crystal	symmetry	method	result
ScCoPt2	P4/mmm, no. 123	r²SCAN	mean Bader charge (Sc) 1.66 e; mean Bader charge (Co) 0.27 e; mean Bader charge (Pt) -0.97 e
Ca10Al6Ge9	R-3m	r²SCAN	mean Bader charge (Ca) 1.36 e; mean Bader charge (Al) 1.31 e; mean Bader charge (Ge) -2.38 e
SrMg2Pt2	I4/mmm, no. 139	r²SCAN	mean Bader charge (Sr) 1.42 e; mean Bader charge (Mg) 1.52 e; mean Bader charge (Pt) -2.23 e
Ba2Nd2Cu2Ti2O11	P4/mmm	r2SCAN+U	mean Bader charge (Ba) 1.58 e; mean Bader charge (Nd) 2.22 e; mean Bader charge (Cu) 1.10 e; mean Bader charge (Ti) 2.37 e; mean Bader charge (O) -1.32 e
AlSnO3	P-31m, no. 162	r²SCAN	mean Bader charge (Al) 2.60 e; mean Bader charge (Sn) 1.88 e; mean Bader charge (O) -1.49 e
Sr2ZnSn3	P63/mmc	r²SCAN	mean Bader charge (Sr) 1.39 e; mean Bader charge (Zn) -0.23 e; mean Bader charge (Sn) -0.85 e
LaNi3As2	C2/m, no. 12	r²SCAN	mean Bader charge (La) 1.52 e; mean Bader charge (Ni) -0.04 e; mean Bader charge (As) -0.71 e
C4H10CdCl4F6N2	C2/c, no. 15	r2SCAN+rVV10	mean Bader charge (N) -1.14 e; mean Bader charge (H) 0.35 e; mean Bader charge (Cd) 1.22 e; mean Bader charge (C) 1.10 e; mean Bader charge (Cl) -0.70 e; mean Bader charge (F) -0.67 e